DFT results

Crystal	System	Functional	Remark	Result
β-Ga2O3	vacancy–Ca defect pair (VO–CaGa), charge +3, spin 1, on the Ga site with 4 O at a mean 1.84 Å and the O site with 3 Ga at a mean 1.91 Å, about C1 symmetry, nucleus: Ga with 4 O at 1.82 to 1.86 Å, 3.38 Å from the atom with the most spin	DD-PBE0 on HSE06 geometries	the isotropic part lacks core polarization	isotropic ⁶⁹Ga hyperfine coupling a -7.01 MHz; axial ⁶⁹Ga hyperfine coupling b (A∥ = a + 2b) 0.25 MHz
gas-phase ion-pair formation e⁻ + SbH2(NEt2) → SbH(NEt2)⁺ + H⁻ + e⁻	-	PBE0-D3(BJ)//ωB97X-D3(BJ)	not checked against measurements	thermochemical threshold energy at 0 K 8.51 eV
Ta(NMe2)5 adsorbed on Si(111), with one Cl on each top Si atom	adsorbed without dissociation, 0.87/nm²	r²SCAN+rVV10	the gap nearly closes, so it's sensitive to the cell and method	shortest nonbonded distance from adsorbate H to surface Cl 2.95 Å; largest change in Ta-N bond length on adsorption 0.017 Å
bilayer of BiTeI (Te-Bi-I from the bottom) on BiTeI (I-Bi-Te from the bottom) sliding from AcB CaB to AcB AbC stacking	sites labeled bottom to top, uppercase for anions and lowercase for cations	r²SCAN+rVV10	not checked against measurements	sliding barrier per area 1.552 meV/Å²; peak interlayer shear stress 316 MPa; 2D elastic constant C11 of one layer 31.5 N/m; 2D elastic constant C12 of one layer 8.8 N/m